Fe on the Si site in zinc-blende SiC (3C polytype, charge +2, spin 1, about Td symmetry, nucleus: C with 4 Si at 1.87 to 1.90 Å, 3.62 Å from the atom with the most spin, mean of 12 alike) was studied in hybrid DFT (HSE06) (remark: may be spin-contaminated), where its principal ¹³C hyperfine value (smallest in size) equals 0.00 MHz, its principal ¹³C hyperfine value (middle in size) equals -0.25 MHz, its principal ¹³C hyperfine value (largest in size) equals 1.72 MHz and its core-polarization part of the isotropic ¹³C hyperfine coupling equals 0.12 MHz.

2H-MoS2 (P63/mmc) with Sb on 2.08% of the S sites (7.7×10²⁰ cm⁻³) (bulk layered crystal, periodic array of neutral dopants, at the undoped r2SCAN+rVV10 lattice, no spin-orbit coupling) was studied in LAK on r²SCAN+rVV10 geometries (remark: not checked against measurements), where its Fermi level below the valence band edge (undoped host with as many holes in rigid bands) equals 0.386 eV and its density of states at the Fermi level (undoped host with as many holes in rigid bands) equals 3.3e+21 per eV per cm³.

gaseous FeF2(CO)4 (name: tetracarbonyldifluoroiron) was studied in G0W0@ωB97X-D3(BJ)//ωB97X-D3(BJ) (remark: not checked against measurements; a ground state's spin is unsure), where its binding energy of occupied level 13 (counted from the highest, with levels of like energy grouped) equals 17.7 eV, its binding energy of occupied level 14 (counted from the highest, with levels of like energy grouped) equals 18.1 eV, its binding energy of occupied level 15 (counted from the highest, with levels of like energy grouped) equals 20.3 eV, its binding energy of occupied level 16 (counted from the highest, with levels of like energy grouped) equals 20.7 eV, its binding energy of occupied level 17 (counted from the highest, with levels of like energy grouped) equals 32.9 eV and its binding energy of occupied level 18 (counted from the highest, with levels of like energy grouped) equals 36.5 eV.

The band of the bend of OH bonded to two Zn (mixed with the bend of OH bonded to Ga and Zn; the higher in wavenumber of 2 such; 2 modes per cell) at the reacting site after the step O-H* + O-AlCl2* → (O)2AlCl* + HCl (earlier: AlCl3 monomer binds at O-H and loses Cl as HCl) on a-InGaZnO<sub>4</sub> terminated by OH at an areal density of 6.9 nm⁻² (cell covering 1.2 square nanometres) was studied in r²SCAN+rVV10 (remark: such values missed their lab check in r2SCAN+rVV10; one small patch, and a learned potential made the glass; other bonds also changed, which the equation doesn't show; the product may have lower forms), where its harmonic wavenumber (intensity-weighted mean) equals 833 cm-1 and its harmonic wavenumber with D in place of H equals 627 cm-1.

A surface O atom (bonded to Ga, and to Si of the adsorbate; 0.1 Å below the adsorbate-free surface's top heavy atom) beside the adsorbed product of the step O-H* + SiH3(NiPr2) → O-SiH3* + HNiPr2 on GaAs(110), with one OH on each top Ga and one H on each top As (coverage 0.74 per nm²) was studied in r²SCAN ΔSCF on r²SCAN+rVV10 geometries (remark: its lab check passed, but had no case like this; the surface is metastable, as it has a lower form; the product may have lower forms), where its core-level O 1s binding energy (from the vacuum level of the adsorbate-free surface, calibrated to one measured line) equals 535.38 eV.

Within DFT (r2SCAN), an O–O defect pair (O<sub>i</sub>–O<sub>i</sub>) in hexagonal La<sub>2</sub>O<sub>3</sub> [P-3m1, no. 164] (charge -2, at a 6-fold site of O, C1 symmetry, local vibrational mode: the 3rd highest of 6) (remark: its lab check passed, but had no case like this; may lie within the host's longitudinal optical band) is found to have a harmonic wavenumber of 582 cm-1, a harmonic wavenumber (70-site cell, one k-point) of 592 cm-1 and a harmonic wavenumber (¹⁸O in place of ¹⁶O at both of the defect's O) of 578 cm-1.

antipolar orthorhombic (Pbca) Hf0.5Zr0.5O2 with Lu on 6.25% of the cation sites and compensating vacancies on 1.56% of the O sites (clamped to the polar phase's (001) plane at +2% biaxial strain, in its own lowest orientation, one quasi-random Hf15Zr15Lu2O63 cell) was studied in DFT (r2SCAN) (remark: not checked against measurements), where its calculated band gap (counting any defect levels) equals 4.00 eV.

Within hybrid DFT (HSE06), a S–Cu defect pair (S<sub>O</sub>–Cu<sub>Zn</sub>) in wurtzite ZnO [P6<sub>3</sub>mc, no. 186] (charge +2, spin 1/2, about C1 symmetry, nucleus: Cu with 2 O at 1.82 Å, 1 S at 2.18 Å and 2 Zn at 2.59 to 2.72 Å, part of the defect and with the most spin) (remark: transition-metal guests' couplings missed their lab check; much of the isotropic part may be the PAW potential's error; the orbital term is left out, and may be large) is found to have a principal ⁶³Cu hyperfine value (smallest in size) of 39.7 MHz, a principal ⁶³Cu hyperfine value (middle in size) of 191 MHz, a principal ⁶³Cu hyperfine value (largest in size) of -518 MHz and a core-polarization part of the isotropic ⁶³Cu hyperfine coupling of -160 MHz.